First-principles data

Formula, Symmetry, Case, Method, Mean distance to the nearest neighbour [Å], Distance between the film's outermost nuclei [Å], Shortest distance between two atoms [Å]
CoAgAl2, P4/mmm, "(110) surface, 6.0 Å film", DFT-PBEsol, 2.516, 4.136, 2.375
galena (lead(II) sulfide), -, "(0 0 1) facet, slab thickness = 9.0 Å", DFT-PBE, 2.896, 5.823, 2.881